DFT-PBEsol run on Co4Pd in Immm finished: density of states within about 0.4 eV of the Fermi level = 1.058 states/eV per atom, spin polarisation near the Fermi level = -65.84 %, largest spin moment on one atom = 1.727 μB
DFT-r2SCAN run on cubic PtSe2 in Pa-3 finished: density of states within about 0.4 eV of the Fermi level = 0.608 states/eV per atom
BLYP+SOC run on tetragonal Ba2MgNZn in P4/mmm finished: density of states within about 0.4 eV of the Fermi level = 0.663 states/eV per atom
DFT-PBEsol run on triclinic NOY8 in P-1, 2/2 superlattice finished: density of states within about 0.4 eV of the Fermi level = 1.237 states/eV per atom
DFT-r2SCAN run on orthorhombic Sc2SeSi in Cmcm finished: density of states within about 0.4 eV of the Fermi level = 0.466 states/eV per atom
PBEsol+SOC run on tetragonal ordered Cr2As0.5P0.5 in P4/nmm, 2/2 superlattice (remark: not the ground state) finished: density of states within about 0.4 eV of the Fermi level = 1.222 states/eV per atom, largest spin moment on one atom = 2.001 μB, largest orbital moment on one atom, in size = 0.008 μB
DFT-PBEsol run on Ba4Hg3Ga in Pmm2 finished: density of states within about 0.4 eV of the Fermi level = 0.858 states/eV per atom
r2SCAN+rVV10 run on hexagonal As2CuLaNaNi in P-6m2, 2/2 superlattice finished: density of states within about 0.4 eV of the Fermi level = 0.494 states/eV per atom